Simulation summary

amorphous multicomponent oxide with In, Ga and Zn cations in a mole ratio of 2:1:1, O atom (bonded to 4 In; 2.69 Å from the defect) at an O vacancy holding one H (charge -1; as H on metal; the missing O was bonded to 1 In, 1 Ga and 1 Zn; nearest metals Zn at 1.9 Å, In at 2.2 Å, Ga at 2.4 Å, Ga at 3.0 Å and Ga at 3.4 Å) by DFT (r2SCAN) (remark: such values missed their lab check; a learned potential made the glass; metals trap two of the electrons, and in HSE06 such forms are almost never as stable as charge +1; includes a lasting rearrangement of the glass) -> ¹⁷O NMR quadrupolar coupling parameter C_Q 2.12 MHz, electric field gradient asymmetry parameter 0.49
wurtzite GaN co-doped with Zn (12.5% of cation sites) and Hf (12.5% of cation sites), stress-free, one quasi-random Ga36Zn6Hf6N48 cell, uniform polarization reversal through the layered hexagonal structure by r2SCAN+rVV10 (remark: not checked against measurements) -> barrier height for polarization switching 313.2 meV per formula unit, energy difference between the reversed and initial states at fixed dopant positions -3.5 meV per formula unit, Ps along c (ΔP/2) 124.9 μC/cm²
amorphous porous organosilicate (SiCOH) with a 2:3 molar ratio of methyl groups to silicon (Si27C18O45H54 structural model), one CH4 molecule, at one cell's bottleneck, centred 2.66 Å from the nearest atom of the undisturbed glass, closest contact H to H 2.25 Å, at the transition state by r2SCAN+rVV10 (remark: the glass is a bond-switching model; one of the path's saddles is unconfirmed, so the barrier may be too low) -> highest harmonic normal-mode frequency of the gas species with the glass network fixed 3150 cm-1, 2nd largest harmonic wavenumber of the guest species with the host immobilized 3130 cm-1, guest harm. vib. freq. (3rd highest, glass fixed) 3120 cm-1, 4th highest harmonic frequency of the guest (host atoms fixed) 3010 cm-1, 5th highest harmonic frequency of the guest (host atoms fixed) 1550 cm-1, 6th highest harmonic frequency of the guest (host atoms fixed) 1540 cm-1
gaseous InCl2(OtBu), name: (tert-butoxo)dichloroindium by ωB97M-V//ωB97X-D3(BJ) (remark: the ion is at best metastable) -> cation energy change on optimisation from the neutral molecule's geometry -0.81 eV
monoclinic hafnium(IV) oxide (P2_1/c), F_O–N_O, charge 0, on the O site with 3 Hf at 2.04 to 2.14 Å and the O site with 4 Hf at 2.14 to 2.25 Å, atom: F with 3 Hf at 2.11 to 2.31 Å, 3 O at 2.53 to 2.71 Å and 1 N at 2.54 Å, part of the defect by r2SCAN ΔSCF (remark: such values missed their lab check, which had only other elements) -> F 1s BE shift referenced to the fluorine-on-oxygen defect with charge +1 -0.45 eV, F 1s BE shift due to initial-state effects, relative to the F-on-O defect at q = +1 -0.41 eV, final-state component of the F 1s CLS (vs. F_O with q = +1) -0.04 eV
α-quartz silicon(IV) oxide (P3_221), S_O–H_i, charge +1, C1 symmetry, local vibrational mode: the 2nd highest of 2, a bend or wag of H across its bond to S, in a phonon gap by PBEsol at r2SCAN's lattice (remark: its lab check passed, but had no case like this; may lie within the host's longitudinal optical band) -> vibrational frequency in the harmonic approximation 867 cm-1
2×1-reconstructed Si(001) with unrebonded SB steps, otherwise H-terminated, reaction AsH2C(CH3)3(g) → AsHC(CH3)3* + H* (dissociative adsorption) at two neighbouring atoms of a step's edge (bare Si and bare Si), 4.73 nm² cell by r2SCAN+rVV10 -> TS distance between the As and Si atoms that become bonded 2.37 Å, TS distance between the H and Si atoms that become bonded 2.28 Å, R(As-H) in the transition-state geometry, bond broken 1.57 Å, lower-bound estimate of the transition structure's imaginary frequency 50 cm-1
O interstitial in an amorphous Ga-Zn mixed oxide (Ga:Zn = 5:1 by moles of metal), at a site where it rests at charge 0 as a peroxide ion, with O bonded to Ga at 2.00 Å, Zn at 2.32 Å, and O bonded to Ga at 1.89 Å, Ga at 1.93 Å, Fermi level at the conduction band minimum, against ½O2 by DFT (r2SCAN) (remark: a learned potential made the glass; not checked against measurements, and a related check on crystals missed; one site in one model) -> formation energy at charge 0 0.87 eV, formation energy at charge -2 -1.99 eV
isolated system of one neutral arsenic atom and one neutral tellurium atom, lowest electronic state found, the interaction energy over the bare nuclei's repulsion by scalar-relativistic r2SCAN (remark: not checked against measurements) -> Coulomb screening function at an internuclear distance of 0.8 Å 0.0165, Coulomb screening function at an internuclear distance of 0.9 Å 0.0114, Coulomb screening function at an internuclear distance of 1 Å 0.00792, Coulomb screening function at an internuclear distance of 1.1 Å 0.00561, Coulomb screening function at an internuclear distance of 1.2 Å 0.00402, Coulomb screening function at an internuclear distance of 1.3 Å 0.00288
polar orthorhombic (Pca21) HfO2 with Al on 3.12% of the cation sites and Ta on 3.12% of the cation sites, stress-free, one quasi-random Hf30AlTaO64 cell, single domain, axis 1 the long one and 3 along the polarization as counted from fluorite by DFT (LDA) (remark: not checked against measurements) -> second-order elastic constant C11 412 GPa, second-order elastic constant C22 413 GPa, second-order elastic constant C33 403 GPa, second-order elastic constant C23 138 GPa, second-order elastic constant C13 127 GPa, second-order elastic constant C12 162 GPa
pristine Ru(0001), surface Ru atom (bonded to 9 Ru, and to Cl and Sn of the adsorbate; level with the adsorbate-free surface's top heavy atom) beside reacted SnCl4 (split into Sn (on Ru) and 4 × Cl (on Ru)), coverage 0.99 per nm² by RPBE ΔSCF on r2SCAN+rVV10 geometries (remark: its lab check passed, but had no case like this; other products may be lower) -> EB(Ru 3d5/2) (EF = 0, calibrated to one experimental line) 279.71 eV, Ru 3d5/2 chemical shift referenced to the substrate's own Ru 3d5/2 line -0.29 eV
interstitial H near the interface of pseudomorphic Al0.25Ga0.75N on GaN(0001), 0.1 Å into the Al0.25Ga0.75N from interface 2, the N face, (000-1), of GaN against Al0.25Ga0.75N, bonded to 1 Ga + 1 N at charge +1, bonded to 1 Al + 2 Ga at charge -1, Fermi level at the VBM of GaN, against H2 molecules by HISS (remark: one site in one model; not checked against measurements) -> formation energy of the defect with charge q = 0 3.10 eV, formation energy of the defect with charge q = -1 5.36 eV
Al(CH3)Br* → Al(CH3)* + Br* step on the Al-terminated γ-TiAl(110) slab by harmonic transition-state theory on r2SCAN+rVV10//rev-vdW-DF2 (remark: the same calculation in rev-vdW-DF2 missed its lab check on barriers; the slab's lower magnetic state isn't used) -> log10 of the rate constant of the forward reaction in s⁻¹ at 200 °C 11.2, log10 of the rate constant of the forward reaction in s⁻¹ at 300 °C 11.5, log10 of the rate constant of the forward reaction in s⁻¹ at 400 °C 11.6, 300 °C reverse rate constant per site at unit coverages, log10(k/s⁻¹) 11.6
amorphous InGaZnO4 with a low mass density of 4.75 g cm⁻³, O atom (bonded to 3 In; to 4 In without the defect; 3.54 Å from the defect) at interstitial H (charge -1; as a hydroxyl; nearest metals Zn at 2.5 Å, In at 2.7 Å, In at 2.7 Å, Ga at 2.9 Å and Ga at 3.6 Å) by HSE06 on r2SCAN geometries (remark: such values missed their lab check; a learned potential made the glass; it may ionize in a larger cell; metals trap two of the electrons, and in HSE06 such forms are almost never as stable as charge +1) -> ¹⁷O NMR quadrupolar coupling parameter C_Q 4.20 MHz
reaction Ni(tmeda)Cl* + AlH3Cl* → NiH(tmeda)Cl* + AlH2Cl* on Al/Ni-terminated NiAl(110), tmeda: tetramethylethylenediamine by optB88-vdW//rev-vdW-DF2 (remark: the same calculation in rev-vdW-DF2 missed its lab check; the path may rise further; only an estimate, as no saddle converged; further bonds break past the saddle) -> ETS − EIS, with the reactants adsorbed separately as the initial state 2.37 eV
reaction SiOC(CH3)(CHC(CH3)(O))* → acac* + Si* on Ni/Si-terminated NiSi(010) (axes b < a < c), acac: acetylacetonate by RPBE//rev-vdW-DF2 (remark: not checked against measurements) -> reaction energy at infinite separation of the adsorbed species -0.30 eV
CH3C(CH2)(CH3)N ligand transfer from adsorbed Mo(CH3C(CH2)(CH3)N)((CH3)3CN) to the Mo(110) surface leaving adsorbed Mo((CH3)3CN) by harmonic transition-state theory on optB88-vdW//rev-vdW-DF2 (remark: the same calculation in rev-vdW-DF2 missed its lab check on barriers; a bond is so stretched that an adsorbate may be little more than its pieces; a ligand is bound by another atom than usual; the saddle has no imaginary mode on a rigid slab; the barrier may be too low, as DFT didn't follow the whole path) -> 300 °C reverse rate constant per site at unit coverages, log10(k/s⁻¹) 5.8
GaEt3 adsorbed on Ir(111), with a quarter layer of O in fcc hollows (2×2), coverage 0.98 per nm², intact by r2SCAN+rVV10 (remark: at best metastable, as a reacted form is lower in r2SCAN+rVV10) -> d_min(Ga_ads-O_surf) 2.05 Å, d_min(H_ads-Ir_surf) 2.00 Å, largest change in carbon-hydrogen bond length on adsorption 0.047 Å, largest change in gallium-carbon bond length on adsorption 0.028 Å, largest Δd(C-C) on adsorption -0.014 Å
an O vacancy near the interface of amorphous ZrO2 on amorphous Al2O3, 4.2 Å into the amorphous Al2O3 from interface 2, at a site bonded to 3 Al by DFT (r2SCAN) (remark: one site in one model; one charge is only metastable; includes a wider rearrangement of the stack; a lower structure may be missing; the same calculation in HSE06 missed its lab check) -> ε(+2/+1) − E_VBM, a-ZrO2 4.40 eV
the gas-phase protolysis CoCp(CO)2 + HCl → CoCl(CO)2 + CpH by CCSD(T)//ωB97X-D3(BJ) (remark: the same calculation in ωB97M-V missed its lab check on transition metals' reaction enthalpies) -> ΔH of reaction at 298 K 118.5 kJ mol⁻¹
gaseous TiCl3(OSiMe3), name: trichloro(trimethylsiloxo)titanium by ωB97M-V without VV10//ωB97X-D3(BJ) -> permanent dipole moment (PDM) 3.62 D
Ti_Cu at the (112)[1-10] symmetric tilt grain boundary in θ-CuAl2, one solute atom per 0.83 nm² by RPBE (remark: not checked against measurements; the fracture surfaces are metastable) -> change in Griffith work of interfacial separation per solute atom (Rice-Wang, negative if embrittling), solute kept at the site where cleavage finds it 0.64 eV
surface obtained by adsorbing 14.4 HF per nm² on bare a-Al2O3, 1.11 nm² cell by r2SCAN+rVV10 (remark: a rebuilt layer, which a real surface needn't reach; from a provisional projection; one patch of a glass that a learned potential made; the slab may be too thin) -> average Al-O back-bond ICOHP before surface modification (bonds that stay intact, surface Al that receives 1 added F) -5.67 eV, mean ICOHP of the intact Al–O back bonds after modification, for surface Al bonded to 1 added F -5.63 eV
the gas-phase dissociation CHF2CF2CH2F⁺ → CHF2CF2CHF⁺ + H, parent molecule: 1,1,2,2,3-pentafluoropropane by ωB97M-V//ωB97X-D3(BJ) (remark: not checked against measurements) -> energy change on dissociation at 0 K 2.16 eV